First-principles data

PbFeO(BO₃) (Pnma) by r²SCAN+U -> maximum local magnetic moment 3.95 Bohr magnetons, magnetisation μ0M 0.00 T, ferromagnetic stabilization energy relative to the lowest competing magnetic order -39 meV per magnetic atom
Mg₂SeS (R-3m), temperature: 900, bands: hse06, carriers: electrons, doping: 19 by AMSET without the carriers' screening of phonons (r²SCAN's bands fitted to HSE06's, with spin-orbit coupling) -> n-type Seebeck coefficient S (10¹⁹ cm⁻³, 900 K, AMSET) -380 μV/K, n-type PF_max at 900 K calculated with AMSET 9.1 μW/(cm K²), n-type PF_max at 900 K (AMSET, best axis) 9.1 μW/(cm K²), n-type power factor anisotropy at 900 K (AMSET, best-axis peak over worst-axis value at the same doping) 1.0, ZT at optimal n-type doping (T = 900 K, assumed κL) 0.53